Formula, Space group, Theory, Result
C11H18BNO5, P21, r2SCAN+rVV10, abs(C_Q) for N 1.26 MHz; highest ν_NQR(N) 1.23 MHz
orthorhombic BaAuGe₂, Cmcm, r2SCAN meta-GGA, abs(C_Q) for Ge 22.9 MHz; highest ν_NQR(Ge) 3.69 MHz
tetragonal YRu₂Ga₂B, P4/mmm, r2SCAN meta-GGA, abs(C_Q) for B 1.56 MHz; highest ν_NQR(B) 0.779 MHz
orthorhombic LaMgGa₆, Pmm2, r2SCAN meta-GGA, abs(C_Q) for Mg 3.84 MHz; highest ν_NQR(Mg) 1.13 MHz